First-principles data

PBE0 run on Sc3GaN4 (Cmmm) finished: calculated smallest direct gap = 2.213 eV
HSE06@PBE run on Ga2AlBN4 (Pm) finished: calculated smallest direct gap = 3.823 eV
rVV10 run on Ti2N2O (Cmc21), -1% uniaxial strain along [001] finished: calculated smallest direct gap = 2.127 eV
DFT (PBEsol) run on Y2TaNbO8 (C2), -1.5% [001] uniaxial strain finished: calculated smallest direct gap = 3.877 eV